DFT results

2H-WSe2 [P63/mmc], P on Se's site next to interstitial H, 2H polytype, at the measured lattice, charge 0, C3v symmetry, local vibrational mode: the 4th highest of 4, 2-fold degenerate
functional: r2SCAN
proportion of the vibrational mode's kinetic energy localised on the phosphorus of the defect: 0.81
proportion of the vibrational mode's kinetic energy localised on the hydrogen of the defect: 0.05
kinetic energy fraction of the mode localised on the largest contributor of the 3 W neighbours at 2.38 Å from the defect P: 0.05
kinetic energy fraction of the mode localized on the 2nd largest contributor of the 3 W neighbors at 2.38 Å from the defect P: 0.04
fraction of the mode's kinetic energy on a W atom 2.38 Å from the defect's P atom (3rd largest fraction among 3 such atoms): 0.04